We ran CCSD(T)//ωB97X-D3(BJ) on gaseous MnBr(CO)3 (name: bromotricarbonylmanganese) (remark: not checked against measurements; spin-contaminated) and found that its EA_vert is 1.79 eV, its adiabatic electron affinity (AEA) is 2.14 eV and its anion vertical detachment energy is 2.38 eV.